DFT results

Within r2SCAN ΔSCF on HSE06 geometries, an N atom (bonded to 1 Al at 1.82 Å and 2 Ga at 1.85 to 1.87 Å; 3.6 Å from the defect's centre; 0.9 Å into the Al0.25Ga0.75N from the interface at the N face (000-1) of Al0.25Ga0.75N) at an N vacancy (charge +1; 2.3 Å into the amorphous Si3N4 from the interface at the N face (000-1) of Al0.25Ga0.75N) in a stack of Si₃N₄/Al₀.₂₅Ga₀.₇₅N structure with polar interfaces (remark: atoms' shifts narrowly missed their lab check; one small model of the interface; includes a wider rearrangement of the stack; a bond of the stack has broken; a lower structure may be missing) is found to have a core-level N 1s binding-energy shift (relative to the mean line inside the Al0.25Ga0.75N without the defect) of -1.31 eV.
An N atom (in C11H24HfN3; bonded to 2 C and Hf, and to Hf of the surface) of reacted HfCp(NMe2)3 (turned into C11H24HfN3 (with H from the slab, on Hf and O)) on hydroxylated monoclinic HfO2(001), with 7.6 bridging OH per nm² (coverage 0.95 per nm²) was studied in PBEsol ΔSCF on r2SCAN+rVV10 geometries (remark: not checked against measurements; other products may be lower), where its core-level N 1s binding-energy shift (relative to N bonded to 2 C and Hf in gaseous HfCp(NMe2)3, a mean over 3 such atoms) equals 0.39 eV.
An N atom (in C6H17N2Si; bonded to 2 C and Si, and to Si of the surface; N-C 1.50 Å, N-Si 2.06 Å, N-surface Si 1.81 Å) of reacted SiMe2(NMe2)2 (split into C6H17N2Si (on N and Si) and H (on N)) on bare β-Si3N4(0001) (coverage 0.67 per nm²) was studied in HSE06 ΔSCF on r2SCAN+rVV10 geometries (remark: not checked against measurements; the surface is metastable, as it has a lower form; other products may be lower), where its core-level N 1s binding-energy shift (relative to N bonded to 2 C and Si in gaseous SiMe2(NMe2)2) equals 2.15 eV.
Within PBEsol ΔSCF on r2SCAN+rVV10 geometries, an N atom (in C8H25N4Ti; bonded to 2 C and Ti; accepting an H bond from O; one of 3 alike) of reacted Ti(NMe2)4 (turned into C8H25N4Ti (with H from the slab, on O)) on hydroxylated anatase TiO2(001), with 4.7 terminal OH per nm² (coverage 0.78 per nm²) (remark: not checked against measurements; the real surface's full reconstruction is left out; other products may be lower) is found to have a core-level N 1s binding-energy shift (relative to N bonded to 2 C and Ti in gaseous Ti(NMe2)4) of 0.64 eV.
An N atom (bonded to 2 C and Hf, and to Si of the surface; one of 2 alike) of intact adsorbed HfCp(NMe2)3 on dried amorphous SiO2, with strained, exposed Si and 1.4 free OH per nm² (coverage 0.69 per nm²) was studied in PBEsol ΔSCF on r2SCAN+rVV10 geometries (remark: not checked against measurements; one small patch, and a learned potential made the glass; the surface is metastable, as it has a lower form; partly dissociated, with a bond stretched by over 18%), where its core-level N 1s binding-energy shift (relative to N bonded to 2 C and Hf in gaseous HfCp(NMe2)3, a mean over 3 such atoms) equals 1.96 eV.
Scandium incorporated on the aluminum sublattice next to scandium incorporated on the aluminum sublattice in 2H-AlN (charge 0, atom: N with 4 Al at 1.91 to 1.94 Å and 1 Sc at 2.88 Å, 2.9 Å from the defect) was studied in HSE06 ΔSCF on r2SCAN geometries (remark: such values missed their lab check), where its core-level N 1s binding-energy shift (relative to the perfect crystal) equals 0.30 eV.
Within HSE06 ΔSCF on r2SCAN geometries, indium incorporated on the gallium sublattice next to a gallium self-interstitial in wurtzite GaN (charge +1, atom: N with 3 Ga at 1.92 to 1.94 Å and 1 In at 2.11 Å, 2.1 Å from the defect) (remark: such values missed their lab check) is found to have a core-level N 1s binding-energy shift (relative to the perfect crystal) of 0.23 eV.
An N atom (bonded to 3 Si at 1.74 to 1.80 Å; 3.4 Å from the defect's centre; 2.5 Å into the amorphous Si3N4 from the interface) at an N vacancy (charge -1; 3.2 Å into the amorphous Si3N4 from the interface) in a stack of Si₃N₄ on (001) silicon was studied in r2SCAN ΔSCF on HSE06 geometries (remark: atoms' shifts narrowly missed their lab check; one small model of the interface), where its core-level N 1s binding-energy shift (relative to the same atom without the defect) equals -0.77 eV.
Within r2SCAN ΔSCF on r2SCAN+rVV10 geometries, an N atom (in C12H29N3Ta; bonded to C and Ta, and to Si of the surface) of reacted Ta(NtBu)(NEt2)3 (split into C12H29N3Ta (on Si) and C4H10N (on Si)) on p(2×2) asymmetric-dimer reconstruction of clean Si(100) (surface coverage 0.42 nm⁻²) (remark: not checked against measurements; other products may be lower) is found to have a core-level N 1s binding-energy shift (relative to N bonded to C and Ta in gaseous Ta(NtBu)(NEt2)3) of 1.46 eV, an initial-state part of the N 1s shift (relative to N bonded to C and Ta in gaseous Ta(NtBu)(NEt2)3) of 2.98 eV and a final-state (screening) part of the N 1s shift (relative to N bonded to C and Ta in gaseous Ta(NtBu)(NEt2)3) of -1.52 eV.
Within r2SCAN ΔSCF, a nitrogen-on-boron antisite defect next to oxygen incorporated on the nitrogen sublattice in h-BN (at the measured lattice, charge -1, atom: N with 2 N at 1.46 to 1.47 Å, part of the defect) (remark: such values missed their lab check) is found to have a core-level N 1s binding-energy shift (relative to the perfect crystal) of -2.04 eV, an initial-state part of the N 1s shift (relative to the perfect crystal) of -1.51 eV and a final-state (screening) part of the N 1s shift (relative to the perfect crystal) of -0.53 eV.
An N atom (in C4H12N2Si; bonded to 2 C and Si) of reacted SiH2(NMe2)2 (split into C4H12N2Si (on Ir) and 2 × H (on Ir)) on bare Ir(111) (coverage 0.98 per nm²) was studied in RPBE ΔSCF on r2SCAN+rVV10 geometries (remark: not checked against measurements; other products may be lower), where its core-level N 1s binding-energy shift (relative to N bonded to 2 C and Si in gaseous SiH2(NMe2)2, after adding the adsorbate-free surface's work function) equals -0.36 eV.
Within HSE06 ΔSCF on r2SCAN+rVV10 geometries, an N atom (in C12H29N3Ta; bonded to C and Ta; accepting an H bond from O) of the adsorbed product of the step O-H* + Ta(NtBu)(NEt2)3 → O-Ta(NtBu)(NEt2)2* + HNEt2 on hydroxyl-terminated hexagonal La₂O₃(0001) with a surface OH density of 10.0 nm⁻² (surface coverage 0.83 nm⁻²) (remark: not checked against measurements; one of several forms of this termination; the surface is metastable, as it has a lower form; the product may have lower forms; a little less sure, as it converged slowly) is found to have a core-level N 1s binding-energy shift (relative to N bonded to C and Ta in gaseous Ta(NtBu)(NEt2)3) of -1.88 eV.
An N atom (bonded to 1 N at 1.61 Å and 3 Si at 1.74 to 1.99 Å; 1.6 Å from the defect's centre; 4.7 Å into the amorphous Si3N4 from the interface at the Ga face (0001) of GaN) at an N dangling bond (backed by two Si) (charge +1; 3.6 Å into the amorphous Si3N4 from the interface at the Ga face (0001) of GaN) in a stack of Si3N4 on the polar faces of GaN was studied in PBEsol ΔSCF on HSE06 geometries (remark: atoms' shifts narrowly missed their lab check; one small model of the interface), where its core-level N 1s binding-energy shift (relative to the same atom without the defect) equals 2.57 eV, its initial-state part of the N 1s shift (relative to the same atom without the defect) equals 3.14 eV and its final-state (screening) part of the N 1s shift (relative to the same atom without the defect) equals -0.57 eV.